Simulation summary

transition-state theory on rev-vdW-DF2//r2SCAN+rVV10 predicts that the etch step (*Ge)GeF3 + HF(g) + H2O(g) → *GeH + GeF4(g) + H2O(g) (HF breaking the last Ge-Ge back bond, with H2O as the proton's relay; once the site has reacted with 2 HF) on Si0.5Ge0.5(100)-2×1 capped with one H per dimer atom (surface area of 1.22 nm² per cell) (remark: r2SCAN+rVV10 missed its lab check on barriers; one random arrangement of the alloy) has a log10 k_ads→TS (s⁻¹) at 25 °C, adsorbed state as reactant of -21.2, a log10 k_ads→TS (s⁻¹) at 250 °C, adsorbed state as reactant of -7.3 and a log10 k_ads→TS (s⁻¹) at 600 °C, adsorbed state as reactant of 0.0.
ωB97M-V//ωB97X-D3(BJ) predicts that the gas-phase ligand-exchange reaction Si(CH3)4 + AlH3 → SiH(CH3)3 + AlH2(CH3) has a κ_Eck at 100 °C for the highest-lying TS of 1.1, a κ_Eck at 200 °C for the highest-lying TS of 1, a κ_Eck at 300 °C for the highest-lying TS of 1 and a κ_Eck at 400 °C for the highest-lying TS of 1.
DD-r2SCAN gives F incorporated on the O sublattice paired with a Si vacancy in zircon-type hafnium silicate (ground-state configuration in each charge state) (remark: not checked against measurements) a ΔV_rel (q = -3, E_F = E_V) of 9.2 Å^3, a ΔV_rel (q = -3, E_F = E_C) of -2.5 Å^3, a dΔE_f/dε for (001) in-plane biaxial strain (positive in tension), q = -3, ε_F = 0 at the VBM of -125 meV/%, a strain sensitivity of the defect formation energy under [100] uniaxial tensile stress, signed minimum over orientations (q = -3, Fermi level at VBM) of -71 meV/% and a max ∂E_form/∂ε for [100] uniaxial stress, tension positive, maximum taken over orientations, charge state q = -3, ε_F = VBM of -47 meV/%.
r2SCAN+rVV10 predicts that Zr(NMe2)4 adsorbed on fluorinated wurtzite ZnO(10-10), with 11.9 F per nm² (undissociated, 0.50 molecules/nm²) (remark: the surface is metastable, as it has a lower form; a bond of the surface opens) has a shortest bond from adsorbate Zr to surface F of 2.20 Å, a shortest bond from adsorbate N to surface Zn of 1.93 Å, a largest change in d(Zr–N) from the free to the adsorbed molecule of 0.246 Å, a largest change in d(C–N) from the free to the adsorbed molecule of 0.035 Å and a largest change in d(C–H) from the free to the adsorbed molecule of 0.012 Å.
rev-vdW-DF2 gives Ir(CH2CHCH2)(CO)2 adsorbed on Si-terminated IrSi(011) (axes b < a < c) a shortest Ir–Si bond length between adsorbate and surface of 2.35 Å, a shortest bond from adsorbate Ir to surface Ir of 2.83 Å, a shortest C–Si bond length between adsorbate and surface of 2.00 Å, a shortest C–Ir bond length between adsorbate and surface of 2.02 Å, a maximum C-C bond length within the adsorbate of 1.45 Å and a longest intra-adsorbate Ir-C bond length of 2.37 Å.
ωB97M-V/C-PCM//B3LYP-D4 gives the aqueous oxidation of the Si-C bond of Si(OH)3-CH3 (a cluster model of a low-k organosilicate) by peracetic acid (3 further explicit waters, etchant at 1 mol/L, multistep oxidation) (remark: this method missed its lab check; the change with temperature is unreliable; probably too high, as this functional overestimates saddles with a long O-O bond) a log10(k_Eyring/s⁻¹) per bond at 80 °C with 1 mol/L etchant of -14.3.
r2SCAN ΔSCF gives the metal atom (of those within 4 Å) whose 1s level changes most at an O vacancy (charge +2) in In2O3 with an amorphous structure (remark: not checked against measurements; a learned potential made the glass; without the cell's charged background, about 0.2 eV higher per unit of positive charge; some sites aren't minima in HSE06; some sites include a lasting rearrangement of the glass) an avg. ΔBE(In 3d) (16 In sites, vs. mean In BE of the defect-free film) of 0.39 eV, a minimum In 3d core-level shift (CLS) across 16 In sites, referenced to the mean In binding energy in the defect-free film of -0.17 eV, a XPS binding-energy shift of In 3d from the indium average in the defect-free film (highest value among 16 sites where the probed atom is In) of 0.81 eV, an In 3d BE shift vs. the defect-free film's In mean (average of the 3 sites with 4 O as bonded neighbors) of 0.33 eV and an In 3d BE shift vs. the defect-free film's In mean (average of the 13 sites with 5 O as bonded neighbors) of 0.40 eV.
LAK on r2SCAN geometries gives an O atom (bonded to 1 In and 3 Zn; 3.19 Å from the defect) at an O vacancy (charge 0; the missing O was bonded to 1 In, 1 Ga and 2 Zn; nearest metals Ga at 1.6 Å, Zn at 1.7 Å, In at 2.4 Å, Zn at 2.6 Å and Zn at 3.3 Å) in amorphous In-Ga-Zn oxide (In:Ga:Zn = 1:1:4) (remark: such values missed their lab check; a learned potential made the glass) an electric quadrupole coupling constant C_Q of the O-17 nucleus of 2.81 MHz.
PBEsol + dilute-defect thermodynamics gives a Si-on-La antisite defect in lanthanum disilicide (LaSi2) (I41/amd) (remark: not checked against measurements) an Arrhenius formation energy at 300 °C at exact stoichiometry of 1.15 eV, an effective defect formation energy E_f,eff from the local Arrhenius slope of concentration at 300 °C, off-stoichiometric with 0.2 at.% excess La of 4.24 eV and an effective defect formation energy E_f,eff from the local Arrhenius slope of concentration at 300 °C, off-stoichiometric with 0.2 at.% excess Si of 0.00 eV.
r2SCAN+rVV10 predicts that an F atom (bonded to C, and to Ti of the surface) of intact adsorbed CHF3 on bare C54-TiSi2(001) (coverage 0.64 per nm²) (remark: the thin slab distorts; the surface is metastable, as it has a lower form) has a F-C bond distance of 1.39 Å, a fluorine–titanium bond distance to the surface of 2.28 Å and a height relative to the topmost heavy atom of the surface before adsorption of 2.3 Å.
r2SCAN+rVV10//rev-vdW-DF2 predicts that the reaction CCCCC* → CCC* + C2* on Rh(211) (remark: the same calculation in rev-vdW-DF2 missed its lab check; the slab's lower magnetic state isn't used) has an activation energy (E_a) relative to the adsorbed reactant state of 1.02 eV.
r2SCAN on r2SCAN+rVV10 geometries predicts that reacted HCOOH (split into CHO2 (on Ti) and H (on N)) on bare TiN(100) (coverage 0.86 per nm²) (remark: other products may be lower) has a work function after adsorption of 2.87 eV.
scalar-relativistic LDA gives an isolated N⁰–Al⁰ atom pair (collision: head-on, energy: CM frame, electronic state: lowest found) (remark: not checked against measurements) a closest-approach distance at 1000 eV of 0.2966 Å and a closest-approach distance at 3000 eV of 0.1673 Å.
r2SCAN+rVV10 gives the reaction pyridine → C5H5N(H)* (in which the surface's O-H bond parts, with what it took from the surface in brackets) on amorphous WO3 with 4.1 OH/nm² (model of the native oxide on W) (A = 1.46 nm² per cell) (remark: not checked against measurements; one patch of a glass that a learned potential made) a reaction energy to the adsorbed products, relative to the separated reactants of -1.39 eV.
r2SCAN+rVV10 gives acetic acid adsorbed on a-Al2O3 (7.2 OH/nm²) (A = 1.11 nm² per cell) (remark: not checked against measurements; includes a surface proton's move; one patch of a glass that a learned potential made; the slab has a lower form) a molecular E_ads, negative for exothermic adsorption of -1.50 eV.
r2SCAN with semicore states predicts that a Ga atom (bonded to 4 O at 1.81 to 1.90 Å) (the lower in coupling of 2 such) in Ga2O3 with an amorphous structure (non-defective cell, melt-quench realization 1) (remark: such values missed their lab check; a learned potential made the glass) has a ⁷¹Ga NMR quadrupolar coupling parameter C_Q of -24.5 MHz.
r2SCAN+rVV10 predicts that Ni adatom on freestanding pristine h-BN monolayer, biaxially stretched by 6% (saddle-point geometry for through-sheet diffusion) has a magnitude of z relative to the sheet midplane of 0.75 Å, a Ni Bader charge of 0.27 e, a Hirshfeld spin population of Ni, N↑ − N↓ of 0.00 μ_B, a total magnetization of 0 μ_B, a r_min(Ni–B) of 1.83 Å and a r_min(Ni–N) of 1.84 Å.
PBEsol ΔSCF on r2SCAN+rVV10 geometries gives a C atom (in CH3O; bonded to 3 H and O) of reacted SiMe3(OMe) (split into C3H9Si (on O) and CH3O (on Mo)) on Mo(110) with one threefold-site O atom per two top-layer Mo atoms (2×1 periodicity) (adsorbate coverage of 0.89 per nm²) (remark: not checked against measurements; other products may be lower) a core-level C 1s binding-energy shift (relative to C bonded to 3 H and O in gaseous SiMe3(OMe), after adding the adsorbate-free surface's work function) of -0.82 eV.
transition-state theory on optB88-vdW//r2SCAN+rVV10 (no better than guessing on published processes) gives the initial uptake of bis(ethylcyclopentadienyl)ruthenium after the inhibitor hexamethyldisilazane (100 Pa; a full layer wherever it stays) on clean Ru(0001) vs. SiOCH modelled as methylated a-SiO2 with 2.8 Si-CH3/nm² and 1.4 OH/nm² (under 10 Pa of precursor) (remark: r2SCAN+rVV10 missed its lab check on sticking probabilities; first steps on ideal surfaces, not a film's selectivity; one patch of a glass that a learned potential made; the slab may have a lower form; this approach missed its lab check on selectivity; uptake on Ru(0001) is rough) a log10 of the uptake selectivity for Ru(0001) over SiOCH (ratio of rates) at 150 °C of 17.8, a log10 of the uptake selectivity for Ru(0001) over SiOCH (ratio of rates) at 250 °C of 13.4 and a log10 of the uptake selectivity for Ru(0001) over SiOCH (ratio of rates) at 350 °C of 10.4.
r2SCAN+rVV10 predicts that 3-hexyne adsorbed on clean W(110) (A = 1.13 nm² per cell) has a change in the cell's dipole moment on adsorption (positive if its positive end points outward) of 0.56 e Å, a Φ(with adsorbate) − Φ(without adsorbate) of -0.91 eV, a ZPE correction to E_ads of -0.02 eV and an adsorption entropy from harmonic vibrational frequencies at 250 °C and 1 bar of -208 J/(mol K).
r2SCAN+rVV10 predicts that a t-Hf0.5Zr0.5O2 (101) slab in vacuum (P42/nmc, 6 cation layers) (indexed on a 3.6 × 3.6 × 5.2 Å cell, Hf and Zr in alternate planes, bare, doped with 2 Y for Hf and 1 O vacancy per 45 Å² cell, dopants in the outermost cation layer) (remark: this method missed its lab check; the doped film is only metastable; the doped film is only metastable with the dopants in the middle) has an energy of segregation from the film centre (negative if exothermic) of -0.675 eV per Y.
r2SCAN+rVV10 gives 4H hexagonal YAlO3 (stress-free, space group P31c) (remark: not checked against measurements; the 4H hexagonal cell's phonons weren't tested) a mean distance between yttrium and its coordinating neighbours of 2.303 Å, an effective coordination number (ECoN) of Y of 5.9, a mean distance between aluminum and its coordinating neighbours of 1.897 Å and an effective coordination number (ECoN) of Al of 5.9.
scalar-relativistic MP2 gives an isolated N⁰–Zr⁰ atom pair (lowest state found, referenced to the free atoms) (remark: not checked against measurements; less sure, as one determinant describes the pair poorly) a two-body interaction energy at 0.8 Å separation of 116.0 eV.
RPBE//rev-vdW-DF2 predicts that O3* decomposition to O2* + O* over Ru(0001) in the presence of coadsorbed ethylcyclopentadienyl (EtCp) at 1.3 nm⁻² (in-plane cell area 1.59 nm²) (remark: an adsorbed state may be short-lived; only a state on top of the layer, and a chemisorbed one may have been missed; no saddle, as the path falls straight to the products; a reactant or product has no intact minimum; further bonds break past the saddle) has a maximum energy along the proposed path relative to the separately adsorbed products of 1.67 eV.
PBE0-D3(BJ)/SMD//B3LYP-D4 predicts that neutral aqueous hydrolysis of Ge(OH)3–OGeH3 (a cluster mimicking GeO2) at the Ge–O bond (associative route in pure H₂O, 3 explicit waters in addition to the reactants) (remark: this method missed its lab check) has a Gibbs free energy of activation ΔG‡ at 25 °C for the greatest climb from the reactants or any previously reached minimum of 61.9 kJ/mol and a log10 k (Eyring, per bond, k in s⁻¹, 25 °C, pure water) of 1.9.
transition-state theory on ωB97M-V//r2SCAN+rVV10 gives tris(acetylacetonato)iridium adsorbed on a full inhibitor layer of (dimethylamino)trimethylsilane (bound by SiMe3(NMe2) + H* → SiC3H9* + C2H7N; 0.7 per nm²) on methylated amorphous SiO2 (a model of SiOCH), with 2.8 Si-CH3 and 1.4 OH per nm² (1.45 nm² cell, gas at 10 Pa) (remark: not checked against measurements; crowded by its periodic images; one patch of a glass that a learned potential made; the slab may have a lower form; with estimated vibrations) a log10(θ) at adsorption-desorption equilibrium for the intact molecule, 250 °C, reactions ignored of -4.8.
r2SCAN+rVV10 gives tetragonal (P42/nmc) Hf0.75Zr0.25O2 with Al on 12.5% of the cation sites and compensating vacancies on 3.12% of the O sites (stress-free, one quasi-random Hf21Zr7Al4O62 cell) (remark: the tetragonal cell is distorted, and is tetragonal only on average) a ⟨Z*⟩ of Al of 3.20 e, a ⟨Z*⟩ of Hf of 5.13 e, a ⟨Z*⟩ of Zr of 5.23 e and a ⟨Z*⟩ of O of -2.53 e.
r2SCAN + T-matrix and Boltzmann transport predicts that Zn on C's site in 4H-SiC (P63mc) (4H polytype, hexagonal (h) C site, charge -1, 1 unpaired electron, no free-carrier scattering, 1e20 defects/cm³, averaged over directions) (remark: this method missed its lab check on dopants that give free carriers; the defect's scattering is probably a little low; leaves out scattering by the defect's spin or reorientation; rough, as its electronic state depends on the k-points) has a lattice thermal conductivity κ_L at 200 K of 176 W m-1 K-1, a lattice thermal conductivity κ_L at 400 K of 93.1 W m-1 K-1 and a lattice thermal conductivity κ_L at 600 K of 68.3 W m-1 K-1.
r2SCAN on r2SCAN+rVV10 geometries gives a Cl atom (bonded to Zr; accepting 2 H bonds from O) of intact adsorbed ZrCl4 on a-HfO2 (6.7 OH/nm²) (adsorbate coverage of 0.84 per nm²) (remark: one small patch, and a learned potential made the glass; a bond of the surface opens) a ground-state QTAIM charge of Cl of -0.68 e, a final-state Bader charge of Cl, including the core-hole charge of 0.04 e and a core-hole-induced increase in the adsorbate's Bader electron count (overestimates CT) of 0.20.
HSE06 ΔSCF on r2SCAN geometries predicts that a random atom in a-InGaO (In:Ga = 3:1) (pristine) (remark: not checked against measurements; a learned potential made the glass) has an In 3d core-level shift (CLS) averaged over 8 sites and referenced to the mean In binding energy in the defect-free film of 0.01 eV, an In 3d core-level binding energy shift relative to the In average in the defect-free film (minimum over 8 sites) of -0.33 eV, a highest of 8 site-resolved indium 3d binding-energy shifts, with the indium mean in the defect-free film taken as zero of 0.37 eV, a 1-sigma scatter of the indium 3d core-electron binding energy shift (ΔCEBE) across 8 sites of 0.24 eV, an In 3d BE shift vs. the defect-free film's In mean (average of the 5 sites with 5 O as bonded neighbors) of 0.08 eV and an In 3d BE shift vs. the defect-free film's In mean (average of the 3 sites with 6 O as bonded neighbors) of -0.10 eV.
HSE06 + a hydrogenic model with r2SCAN's band mass predicts that As incorporated on the Cd sublattice in cadmoselite (cadmium selenide) (remark: spin-orbit coupling matters here, and is left out) has a transition level ε(0/+) measured from the VBM of 1.57 eV and a transition level ε(0/+) measured down from the CBM of 0.02 eV.
r²SCAN gives an O atom (bonded to 3 Ga; 3.36 Å from the defect) at an O vacancy holding one H (charge -1; as H on metal; the missing O was bonded to 1 In and 2 Ga; nearest metals Ga at 1.5 Å, In at 1.6 Å, Ga at 2.3 Å, Ga at 3.3 Å and Zn at 3.6 Å) in amorphous In-Ga-Zn oxide (In:Ga:Zn = 1:4:1) (remark: not checked against measurements; a learned potential made the glass; metals trap two of the electrons, and in HSE06 such forms are almost never as stable as charge +1; without the cell's charged background, about 0.2 eV higher per unit of positive charge; with the core hole its sign may differ) an initial-state chemical shift of the O 1s binding energy from its mean in the defect-free film of 0.03 eV and an initial-state chemical shift of the O 1s XPS binding energy from the same atom's defect-free value of 0.03 eV.